DFT results

crystal & case & method & remark & result \\
\hline
amorphous Ga-Zn oxide (Ga:Zn = 2:1) & O atom (bonded to 2 Ga; 3.47 Å from the defect) at interstitial H (charge -1; as a hydroxyl; nearest metals Zn at 2.3 Å, Ga at 2.5 Å, Ga at 3.1 Å, Zn at 3.4 Å and Ga at 3.4 Å) & LAK on r2SCAN geometries & such values missed their lab check; a learned potential made the glass; metals trap two of the electrons; the sign means little, as η is near 1 & C_Q(¹⁷O) -4.71 MHz \\
amorphous In-Zn mixed oxide with a molar In-to-Zn ratio of 1:2 & O atom (bonded to 2 In and 2 Zn; 3.08 Å from the defect) at an O vacancy (charge 0; the missing O was bonded to 4 Zn; nearest metals Zn at 1.6 Å, Zn at 1.7 Å, Zn at 1.8 Å, Zn at 2.4 Å and Zn at 3.4 Å) & DFT (r2SCAN) & such values missed their lab check; a learned potential made the glass & C_Q(¹⁷O) -2.17 MHz; asymmetry parameter η of the electric field gradient tensor 0.74 \\
amorphous Ga-Zn oxide (Ga:Zn = 5:1) & O atom (bonded to 1 Ga and 2 Zn; 3.56 Å from the defect) at interstitial H (charge +1; as a hydroxyl; nearest metals Ga at 2.3 Å, Zn at 2.3 Å, Ga at 2.6 Å, Ga at 2.7 Å and Ga at 2.8 Å) & LAK on r2SCAN geometries & such values missed their lab check; a learned potential made the glass; includes a lasting rearrangement of the glass & C_Q(¹⁷O) 4.40 MHz \\
amorphous Ga-Zn mixed oxide with a molar Ga-to-Zn ratio of 1:1 & O atom (bonded to 1 Ga and 2 Zn; 2.50 Å from the defect) at interstitial H (charge +1; as a hydroxyl; nearest metals Ga at 2.4 Å, Zn at 2.6 Å, Ga at 3.2 Å, Zn at 3.4 Å and Zn at 3.6 Å) & LAK on r2SCAN geometries & such values missed their lab check; a learned potential made the glass; includes a lasting rearrangement of the glass & C_Q(¹⁷O) 3.71 MHz \\
amorphous In-Ga mixed oxide with a molar In-to-Ga ratio of 2:1 & O atom (bonded to 2 In and 2 Ga at 1.97 to 2.22 Å), no defects, quench #7 & DFT (r2SCAN) & such values missed their lab check; a learned potential made the glass & C_Q(¹⁷O) 1.93 MHz; asymmetry parameter η of the electric field gradient tensor 0.65 \\
amorphous In-Ga mixed oxide with a molar In-to-Ga ratio of 3:1 & O atom (bonded to 2 In and 1 Ga; to 3 In and 1 Ga without the defect; 1.69 Å from the defect) at an O vacancy (charge +2; the missing O was bonded to 2 In and 1 Ga; nearest metals Ga at 2.1 Å, In at 2.5 Å, In at 2.7 Å, In at 3.1 Å and In at 3.2 Å) & DFT (r2SCAN) & such values missed their lab check; a learned potential made the glass & C_Q(¹⁷O) 4.49 MHz; asymmetry parameter η of the electric field gradient tensor 0.77 \\
amorphous In-Ga-Zn oxide (In:Ga:Zn = 3:2:1) & O atom (bonded to 1 In and 2 Ga; 2.76 Å from the defect) at interstitial H (charge +1; as a hydroxyl; nearest metals Ga at 2.5 Å, In at 2.6 Å, Ga at 2.6 Å, In at 2.7 Å and In at 2.8 Å) & DFT (r2SCAN) & such values missed their lab check; a learned potential made the glass & C_Q(¹⁷O) 3.88 MHz; asymmetry parameter η of the electric field gradient tensor 0.83 \\
amorphous In-Ga-Zn-O (In:Ga:Zn = 1:4:1) & O atom (bonded to 2 Ga and 1 Zn; to 3 Ga without the defect; 2.52 Å from the defect) at interstitial H (charge -1; as a hydroxyl; nearest metals Ga at 2.4 Å, Ga at 2.4 Å, Ga at 2.5 Å, In at 2.6 Å and Ga at 2.8 Å) & LAK on r2SCAN geometries & such values missed their lab check; a learned potential made the glass; metals trap two of the electrons, and in HSE06 such forms are almost never as stable as charge +1; includes a lasting rearrangement of the glass & C_Q(¹⁷O) 3.96 MHz \\
amorphous InGaZnO$_{4}$ with a low mass density of 5.53 g cm⁻³ & O atom (bonded to 1 In and 2 Ga; 3.35 Å from the defect) at an O vacancy with one H 2.7 Å away (charge -1; as H on metal; the missing O was bonded to 2 In and 1 Zn; the metals nearest to the vacant site are Zn at 1.7 Å, In at 1.7 Å, In at 2.3 Å, Zn at 3.2 Å and In at 3.3 Å) & DFT (r2SCAN) & such values missed their lab check; a learned potential made the glass; metals trap two of the electrons, and in HSE06 such forms are almost never as stable as charge +1 & C_Q(¹⁷O) 3.81 MHz; asymmetry parameter η of the electric field gradient tensor 0.23 \\
amorphous In-Ga-Zn oxide (In:Ga:Zn = 2:1:3) & O atom (bonded to 4 Zn; to 1 In and 4 Zn without the defect; 2.83 Å from the defect) at interstitial H (charge -1; as a hydroxyl; nearest metals Ga at 2.3 Å, In at 2.7 Å, Zn at 2.7 Å, In at 2.9 Å and In at 3.0 Å) & HSE06 on r2SCAN geometries & such values missed their lab check; a learned potential made the glass; the structure isn't a minimum in HSE06; it may ionize in a larger cell; metals trap two of the electrons, and in HSE06 such forms are almost never as stable as charge +1; the sign means little, as η is near 1 & C_Q(¹⁷O) -1.86 MHz \\
amorphous In-Ga oxide (In:Ga = 1:2) & O atom (bonded to 3 Ga; 2.66 Å from the defect) at an O vacancy holding one H (charge +1; as H on metal; the missing O was bonded to 3 Ga; nearest metals Ga at 1.9 Å, Ga at 1.9 Å, Ga at 2.6 Å, In at 3.2 Å and Ga at 3.3 Å) & HSE06 on r2SCAN geometries & such values missed their lab check; a learned potential made the glass & C_Q(¹⁷O) 4.54 MHz \\
amorphous In-Ga-Zn-O (In:Ga:Zn = 1:3:6) & O atom (bonded to 1 Ga and 3 Zn; 3.40 Å from the defect) at an O vacancy holding one H (charge -1; as H on metal; the missing O was bonded to 1 Ga and 2 Zn; nearest metals Ga at 1.8 Å, Zn at 1.9 Å, Zn at 2.5 Å, Ga at 2.9 Å and Zn at 3.4 Å) & LAK on r2SCAN geometries & such values missed their lab check; a learned potential made the glass; it may ionize in a larger cell; metals trap two of the electrons, and in HSE06 such forms are almost never as stable as charge +1 & C_Q(¹⁷O) 5.20 MHz \\